free-standing (101) slab of polar orthorhombic (Pca21) Hf$_{0.5}$Zr$_{0.5}$O$_2$ with 8 cation layers, c as the polar axis, Hf layers alternating with Zr layers, each surface carrying 5 adsorbed H$_2$O per 37 Å² / r2SCAN+rVV10 (remark: not checked against measurements; some molecules are loosely bound and turn easily; sensitive to the arrangement of H; the k-mesh can miss a band edge) / IP of the P+ surface 3.90 eV / ionization energy of the negative polar surface 7.63 eV / E$_{ea}$ (positively polarised face) 0.76 eV / P− surface electron affinity 4.49 eV / theoretical energy band gap (counting any surface states) 3.1 eV
unsupported 8-cation-layer HfO$_2$ ($\bar{1}$01) slab cleaved from the monoclinic P21/c phase, 5 H$_2$O(ads) per side per cell, cell area 35 Å² / r2SCAN+rVV10 (remark: the same calculation in HSE06 missed its lab check; some molecules are loosely bound and turn easily; sensitive to the arrangement of H; the k-mesh can miss a band edge) / ionisation potential from the bulk valence band maximum at the higher-vacuum-level face 6.07 eV / ionisation energy from the bulk band edge (face with the lower vacuum level) 5.96 eV
free-standing (111) slab of polar orthorhombic (Pca21) ZrO$_2$ with 5 cation layers, c is the polar axis, positive surface N-doped and negative surface F-doped, each on 1 of its O sites per 46 Å² cell / r2SCAN+rVV10 (remark: not checked against measurements; the k-mesh can miss a band edge) / IP of the P+ surface 6.68 eV / ionization energy of the negative polar surface 6.99 eV / E$_{ea}$ (positively polarised face) 2.51 eV / P− surface electron affinity 2.82 eV / theoretical energy band gap (counting any surface states) 4.2 eV